Calculated properties

Task: estimate the optB88-vdW//rev-vdW-DF2 result for the breakup of surface-bound Ir(CH<sub>2</sub>CHCH<sub>2</sub>)(CO)<sub>3</sub> into adsorbed Ir(CH<sub>2</sub>CHCH<sub>2</sub>)(CO)<sub>2</sub> and CO fragments on the (211) face of iridium already carrying 2.2 CH<sub>2</sub>CHCH<sub>2</sub> per square nanometer (in-plane cell area 1.82 nm²) (remark: the same calculation in rev-vdW-DF2 missed its lab check on clean surfaces' barriers).
Answer: energy of the transition state relative to the gas-phase reactant -3.06 eV

Task: estimate the HISS result for Sr<sub>Hf</sub> in ferroelectric orthorhombic HfO<sub>2</sub> (spin-polarized, total moment 2 μB at charge state +2 and 1 μB at charge state +1, not the lowest-energy structure but a metastable one at charge state +1) (remark: the same atoms are lower as another defect; such values missed their lab check).
Answer: vertical emission energy if radiative (electron capture at charge +2) 4.34 eV and vertical photoionization energy (hole release from charge +2) 2.63 eV

Task: estimate the rev-vdW-DF2//r2SCAN+rVV10 result for AsH<sub>3</sub>/hexagonal La<sub>2</sub>O<sub>3</sub>(0001) (clean) (molecular adsorbate, areal density 0.83 nm⁻²) (remark: not checked against measurements).
Answer: adsorption energy (negative if bound) -0.30 eV

Task: estimate the B3LYP-D4/C-PCM with no outer waters result for aqueous [Ru(H2PO4)2(OH)(H2O)3] (octahedral, doublet, ligand bound by 2 phosphoryl O, protonated at phosphoryl O ×4; ligand, in any protonation state: phosphate).
Answer: O-H bond length of the most positive H 0.974 Å, zero-point energy 446.8 kJ/mol and coordination number of Ru 6

Q: What does r2SCAN meta-GGA give for a near-interfacial O_i defect in the SiO<sub>2</sub>-on-Si(001) structure (model #3) (d = 0.1 Å into Si, interface 1, q = 0: bonded to 2 Si, q = -2: bonded to 2 Si, E<sub>F</sub> at VBM of Si, referenced to O<sub>2</sub> molecules) (remark: one site in one model; its rebonding leaves an atom further out short of a bond; not checked against measurements)?
A: The formation energy (charge -1) is -0.62 eV and the formation energy (charge -2) is 0.20 eV.

Q: What does rev-vdW-DF2 give for an ordered monolayer of the thiol C12H26S (R-SH → RS* + H*, R = dodecyl, H* on a surface anion) on bare RuO<sub>2</sub>(110) surface (3.4 molecules/nm², 2 per cell) (remark: r2SCAN+rVV10's magnetism here may be an artefact; without spin, though the layer may be magnetic)?
A: The number of gauche bonds in the tails is 0 per cell, the mean number of bonds to the surface is 1 per molecule and the mean bond length from the molecule's S to the surface's Ru is 2.33 Å.

Task: estimate the PBE0-D3(BJ)//ωB97X-D3(BJ) result for the gas-phase reaction MoH2Cp2 + SiH(NH2)3 → MoH3Cp + Si(NH2)3(cyclo[CHCHCHCHCH]) (second reactant: a molecular model of a hydride on nitride; surface modeled: silicon nitride) (remark: not checked against measurements; the saddle lies below the separated products; another of the model's groups binds in the highest saddle, which may lie too low).
Answer: activation enthalpy at 298 K (from separated reactants, triplet path) 251.0 kJ/mol

Q: What does HSE06 hybrid DFT give for a P_Si substituent at a Si dangling-bond site with three N back-bonds near the Si<sub>3</sub>N<sub>4</sub>/polar-Al<sub>0.25</sub>Ga<sub>0.75</sub>N interfaces (1.0 Å into amorphous Si<sub>3</sub>N<sub>4</sub> from interface 2 (N face, (000-1), of Al<sub>0.25</sub>Ga<sub>0.75</sub>N)) (remark: one site in one model; this method missed its lab check)?
A: The transition level above valence band of Al0.25Ga0.75N (0/-1) is 3.64 eV.